orthorhombic P2OS2 (space group Cmc21) / HSE06+D3(BJ) / average volume per atom 19.2 Å³ per atom
hexagonal tantalum diboride / PET-MAD-S 1.6 (machine-learned potential) / frequency of the lowest Γ-point optical mode (negative values denote imaginary frequencies) 418.9 1/cm
cubic NiAlP (space group F-43m) / RPA@r²SCAN / enthalpy of formation -0.50 eV/atom
tetragonal WPt3 (space group I4/mmm), under an applied pressure of 5 GPa / PBEsol / frequency of the lowest Γ-point optical mode (negative values denote imaginary frequencies) 116.2 1/cm